lutetium copper oxide (LuCuO<sub>3</sub>) [Pnma, no. 62] by r2SCAN+U → ρ 8.76 g/cm3, energy above the convex hull of competing phases 72 meV per atom
barium ruthenium antimonide (BaRu<sub>2</sub>Sb<sub>2</sub>) [P4/nmm, no. 129] by r2SCAN+rVV10 → ρ 8.51 g/cm3, cohesive energy per atom 4.65 eV/atom, total density of states (TDOS) at E<sub>F</sub> 0.629 per eV per atom
PdS<sub>2</sub>O<sub>7</sub> [Cmcm, no. 63] by r2SCAN+rVV10 → ρ 3.66 g/cm3, energy above the convex hull of competing phases 18 meV per atom, cohesive energy per atom 4.18 eV/atom
TiTaNbC3 [Imm2] by DFT (LDA) → ρ 9.48 g/cm3, energy above the convex hull of competing phases 1 meV per atom, total density of states (TDOS) at E<sub>F</sub> 0.31 per eV per atom
tantalum antimonide (Ta<sub>2</sub>Sb) [P4/nmm, no. 129] by r2SCAN+rVV10 → ρ 12.78 g/cm3, energy above the convex hull of competing phases 81 meV per atom, cohesive energy per atom 6.61 eV/atom, total density of states (TDOS) at E<sub>F</sub> 0.40 per eV per atom
scandium indium aluminum oxide (ScInAl<sub>2</sub>O<sub>6</sub>) [Pmc2<sub>1</sub>, no. 26] by DFT-r2SCAN → ρ 5.39 g/cm3, energy above the convex hull of competing phases 30 meV per atom, cohesive energy per atom 6.12 eV/atom
potassium copper arsenide (KCu<sub>4</sub>As<sub>2</sub>) [R-3m, no. 166] by DFT-r2SCAN → ρ 5.90 g/cm3, energy above the convex hull of competing phases -15 meV per atom, cohesive energy per atom 3.39 eV/atom, total density of states (TDOS) at E<sub>F</sub> 0.28 per eV per atom
thorium nitride (Th<sub>35</sub>N<sub>36</sub>) [P4/mmm, no. 123] by DFT-r2SCAN → ρ 11.54 g/cm3, energy above the convex hull of competing phases 37 meV per atom, cohesive energy per atom 7.06 eV/atom, total density of states (TDOS) at E<sub>F</sub> 0.46 per eV per atom
Y-Zr-Os compound YZrOs<sub>4</sub> [P6<sub>3</sub>mc, no. 186] by DFT-r2SCAN → ρ 15.06 g/cm3, energy above the convex hull of competing phases 20 meV per atom, cohesive energy per atom 7.41 eV/atom, total density of states (TDOS) at E<sub>F</sub> 0.86 per eV per atom
cesium calcium bismuth antimonide (Cs<sub>2</sub>Ca<sub>2</sub>BiSb) [Pmma, no. 51] by r2SCAN+rVV10 → ρ 4.30 g/cm3, energy above the convex hull of competing phases 0 meV per atom, cohesive energy per atom 2.87 eV/atom
Sr<sub>2</sub>GaSbO<sub>6</sub> [I4/m, no. 87] by r2SCAN+rVV10 → ρ 6.36 g/cm3, cohesive energy per atom 5.23 eV/atom [lab value: density 6.22 g/cm³ (tetragonal)]
CsSc5Hf2Se6S6 [C2/m] by r2SCAN+rVV10 → ρ 4.27 g/cm3, energy above the convex hull of competing phases 15 meV per atom, cohesive energy per atom 5.45 eV/atom
V2W3Sn [P4/nmm] by DFT-r2SCAN → ρ 12.70 g/cm3, energy above the convex hull of competing phases 115 meV per atom, cohesive energy per atom 6.07 eV/atom, total density of states (TDOS) at E<sub>F</sub> 0.56 per eV per atom
WSb11As12Te36 [Pm] by r2SCAN+rVV10 → ρ 6.23 g/cm3, energy above the convex hull of competing phases 37 meV per atom, cohesive energy per atom 2.80 eV/atom, total density of states (TDOS) at E<sub>F</sub> 0.00 per eV per atom
barium tin oxide (Ba<sub>2</sub>Sn<sub>3</sub>O<sub>8</sub>) [C2/m, no. 12] by DFT-r2SCAN → ρ 5.98 g/cm3, energy above the convex hull of competing phases 46 meV per atom, cohesive energy per atom 5.09 eV/atom
lead niobium oxide (PbNb<sub>8</sub>O<sub>21</sub>) [P2/c, no. 13] by DFT-r2SCAN → ρ 5.74 g/cm3, energy above the convex hull of competing phases 0 meV per atom, cohesive energy per atom 6.60 eV/atom
Ba2Rh2Al [Immm] by DFT-r2SCAN → ρ 6.57 g/cm3, energy above the convex hull of competing phases 159 meV per atom, cohesive energy per atom 4.15 eV/atom, total density of states (TDOS) at E<sub>F</sub> 0.48 per eV per atom
Be<sub>6</sub>SiCl<sub>4</sub>F<sub>12</sub> [I-43m, no. 217] by DFT-r2SCAN → ρ 2.25 g/cm3, energy above the convex hull of competing phases 37 meV per atom, cohesive energy per atom 4.90 eV/atom
Ca3LaFe8As8 [P4/mmm] by DFT-r2SCAN → ρ 5.80 g/cm3, energy above the convex hull of competing phases 22 meV per atom, total density of states (TDOS) at E<sub>F</sub> 0.19 per eV per atom
orthorhombic GeSe by vdW-DF-cx → ρ 5.61 g/cm3, energy above the convex hull of competing phases 7 meV per atom [lab value: density 5.6 g/cm³ (orthorhombic, 298 K)]
GeSiB<sub>5</sub> [P2<sub>1</sub>/c, no. 14] by DFT-r2SCAN → ρ 3.41 g/cm3, energy above the convex hull of competing phases 42 meV per atom, cohesive energy per atom 5.61 eV/atom
FeSi<sub>7</sub>H<sub>6</sub> [P-43m, no. 215] by DFT-r2SCAN → ρ 2.60 g/cm3, energy above the convex hull of competing phases 162 meV per atom, cohesive energy per atom 3.57 eV/atom
Ni<sub>2</sub>SiO<sub>4</sub> [Pnma, no. 62] by r2SCAN+U+rVV10 → ρ 4.94 g/cm3, energy above the convex hull of competing phases 10 meV per atom [lab value: density 4.933 g/cm³ (olivine, single crystal, 298 K)]
Li2BeSiSe4 [I-4] by DFT-r2SCAN → ρ 3.62 g/cm3, energy above the convex hull of competing phases -6 meV per atom, cohesive energy per atom 3.72 eV/atom